Within rVV10, a nanosheet of Nb2WS5Se [Cm] (1-layer slab) is found to have a N(E) within ~0.2 eV of EF of 0.697 states/eV per atom.
Mg2Ag2In [P4/mbm] was studied in BLYP (remark: doubtful), where its N(E) within ~0.2 eV of EF equals 0.237 states/eV per atom.